Computed values

interstitial O in loosely packed, low-density amorphous InGaZnO₄ (5.24 g/cm³), at a site where it rests at charge 0 as a peroxide ion, with O bonded to Ga at 1.99 Å, In at 2.21 Å, and O bonded to Zn at 2.07 Å, In at 2.25 Å, Zn at 2.29 Å, Fermi level at the conduction band minimum, against ½O2 by HISS (remark: a learned potential made the glass; not checked against measurements, and a related check on crystals missed; one site in one model; includes a lasting rearrangement of the glass) → E_form, charge state -2 -2.35 eV
4H-silicon carbide (P6₃mc, #186), complex of a Si vacancy and a Ti-for-Si substitution, 4H polytype, charge -3, spin 1/2, on the hexagonal site of Si and the quasi-cubic site of Si, about C1 symmetry, nucleus: C with 4 Si at 1.88 to 1.91 Å, 2.92 Å from the atom with the most spin by r2SCAN on HSE06 geometries (remark: in a test radical the isotropic part was over 25% off the all-electron value) → isotropic ¹³C hyperfine coupling constant 19.6 MHz, ¹³C anisotropic hyperfine parameter b (A∥ = a + 2b) 3.74 MHz
reaction Ru(CH3C(O)CHC(CH2)O)(acac)2* → Ru(acac)2* + CH3C(O)CHC(CH2)O* on Ru(0001) precovered with 15.7 Si per nm², 1.59 nm² cell, acac: acetylacetonate by rev-vdW-DF2 (remark: this method missed its lab check on clean surfaces' barriers; the search may have missed a lower arrangement of the layer) → E_TS − E_IS, with the adsorbed reactant as initial state 0.40 eV, reverse activation energy relative to the separately adsorbed products 2.59 eV
hydroxylated monoclinic HfO2(-111), with 2.3 terminal OH and 2.3 bridging OH per nm², surface O atom (bonded to Hf, and to Hf of the adsorbate; accepting an H bond from O; level with the adsorbate-free surface's top heavy atom) beside the adsorbed product of the step O-H* + HfCp2Me2 → O-Hf(C5H5)2Me* + CH4, coverage 0.76 per nm² by r2SCAN ΔSCF on r2SCAN+rVV10 geometries (remark: its lab check passed, but had no case like this; the product may have lower forms) → binding energy E_b of the oxygen 1s level with respect to the vacuum level of the surface without adsorbates (calibrated to one measured line) 534.60 eV, binding energy offset of the oxygen 1s photoemission peak from the substrate's own peak -0.60 eV, initial-state O 1s chemical shift referenced to the substrate signal -0.60 eV, final-state relaxation term in BE(O 1s) − BE(substrate O 1s) 0.00 eV
isolated Sb adatom on an unsupported 1T-PtSe₂ monolayer by rev-vdW-DF2 (remark: depends on the cell's size; not checked against measurements) → binding energy of the free neutral atom to the sheet (positive if bound) 1.51 eV
aqueous Al(OH)₂(H₂O)-NHAl(OH)₂(H₂O) + H₂SO₄ reaction (Al–N cleavage, AlN cluster model), 3 additional explicit water molecules, 1 M preassociated etchant, incoming ligand binds to the metal first by PBE0-D3(BJ)/SMD//B3LYP-D4 (remark: this method missed its lab check; the change with temperature is unreliable; the metal has fewer neighbors than in many solids, so may react far more easily than its film; the metal may hold too few waters; ωB97M-V's barriers on metals are below measured ones; forms with a further bridge, which can be much lower, were left out) → log10 of the reaction rate per bond in 1/s from the Eyring equation at 80 °C with the preassociated etchant complex at 1 M 1.2, log10 of the reaction rate per bond in 1/s from the Eyring equation at 160 °C with the preassociated etchant complex at 1 M 3.7
amorphous In-Ga-Zn oxide (In:Ga:Zn = 3:1:1), O atom (bonded to 3 In and 1 Ga; 2.51 Å from the defect) at interstitial H (charge -1; as H on metal; nearest metals Ga at 1.6 Å, Ga at 2.1 Å, Ga at 3.1 Å, In at 3.2 Å and In at 3.2 Å) by r2SCAN (remark: such values missed their lab check; a learned potential made the glass; usually not the lowest form at this charge; the sign means little, as η is near 1) → ¹⁷O quadrupole coupling C_Q (eQV_zz/h) 1.55 MHz, EFG asymmetry parameter η 0.99
bare tungsten(110), inhibitor layer of 1,3-dimethylimidazol-2-ylidene (bound by IMe → C5H7N2* + ½ H2), 1.48 nm² surface unit cell by RPBE//r2SCAN+rVV10 (remark: r2SCAN+rVV10 missed its lab check on layers' densities and losses; the full layer is bonded otherwise than a lone molecule) → coverage-dependent reaction energy per added molecule (2.7 to 3.4 molecules per nm²) -0.29 eV, coverage-dependent reaction energy per added molecule (3.4 to 4 molecules per nm²) 1.84 eV